Calculated properties

rhombohedral zinc metastannate (ZnSnO₃) (space group R3c), +1.5% uniaxial strain along [0001] by PBE => mean atomic volume 11.8 A^3/atom
CdI2-type platinum dioxide by LDA => mean atomic volume 10.8 A^3/atom
orthorhombic NbW₃S₈ (space group Pmm2) by GFN1-xTB (tight binding) => mean atomic volume 16.9 A^3/atom
HfNb3N4 (space group Pmm2), +1.5% biaxial strain in the (010) plane by PET-MAD-S 1.6 (machine-learned potential) => mean atomic volume 11.2 A^3/atom
tetragonal strontium tungstate (SrWO₄) (space group I4₁/a), at 6 GPa by PET-MAD-S 1.6 (machine-learned potential) => mean atomic volume 13.7 A^3/atom
Sn2PtS4Se2 (space group P3m1) by optB88-vdW => mean atomic volume 23.1 A^3/atom
trigonal Ga₆N₅P (space group P3m1), +3% biaxial strain in the (0001) plane by GFN1-xTB (tight binding) => mean atomic volume 15.3 A^3/atom
orthorhombic SnGeSi₂O₈ (space group Imm2), +1% uniaxial strain along [010] by r²SCAN => mean atomic volume 9.3 A^3/atom